Simulation summary

| Crystal | Symmetry | Case | Functional | Remark | Result |
|---|---|---|---|---|---|
| HfZrAsP | R3m | (11-20) surface, 3.7 Å film | PBEsol | - | near-Fermi-level density of states (DOS, window half-width ≈ 0.2 eV) 0.596 states/eV per atom |
| B$_3$NPAs | Cm | - | optB88-vdW | - | near-Fermi-level density of states (DOS, window half-width ≈ 0.2 eV) 0.080 states/eV per atom |
| WRu$_3$ | I4/mmm | (100) surface, 7.6 Å thick | HSE12 | - | near-Fermi-level density of states (DOS, window half-width ≈ 0.2 eV) 0.679 states/eV per atom |
| BaAg$_4$As$_2$ | P4$_2$/mnm | (001) surface, 8.6 Å thick | vdW-DF2 | - | near-Fermi-level density of states (DOS, window half-width ≈ 0.2 eV) 0.252 states/eV per atom |
| MgZrNi2 | - | (010) film, about 10 Å thick (on the ordered crystal's own axes) | LDA | - | near-Fermi-level density of states (DOS, window half-width ≈ 0.2 eV) 0.808 states/eV per atom |
| CrRu3 | Imm2 | (100) surface, 6.7 Å film | r²SCAN+rVV10 | doubtful: the cells may be in different spin or electronic states, so their differences needn't come from the stated change | near-Fermi-level density of states (DOS, window half-width ≈ 0.2 eV) 1.004 states/eV per atom |
| Co$_8$Si | I4/mmm | - | AM05 | - | near-Fermi-level density of states (DOS, window half-width ≈ 0.2 eV) 1.088 states/eV per atom; spin polarization P close to the Fermi level -58.08 %; largest atomic spin magnetic moment 1.415 Bohr magnetons |
| Mn$_3$Cu$_4$Ge$_2$ | P$\bar{6}$2m | (10$\bar{1}$0) surface, 6.0 Å thick | r²SCAN+rVV10 | - | near-Fermi-level density of states (DOS, window half-width ≈ 0.2 eV) 0.455 states/eV per atom; spin polarization P close to the Fermi level -22.93 %; largest atomic spin magnetic moment 4.058 Bohr magnetons |